First-principles data

crystal; symmetry; case; method; result; measured
FeCl2; R-3m; -; r2SCAN+rVV10; "density of states within about 0.2 eV of the Fermi level 0.723 states/eV per atom; mean Fermi velocity 1.638 10⁵ m/s; spin polarisation near the Fermi level -100 %; largest spin moment on one atom 3.610 μB"; ordered moment = 4.4 μB (hexagonal, for Fe, neutron diffraction)
Cs; Im-3m; -3% biaxial strain in the (111) plane; DFT (PBE); "density of states within about 0.2 eV of the Fermi level 1.265 states/eV per atom; mean Fermi velocity 5.428 10⁵ m/s; mean in-plane stress, positive in tension -0.103 GPa"; -